Computed values

## thorium oxytelluride (space group #129)
DFT (r2SCAN) results
magnetization M: 0.00 μ_B/atom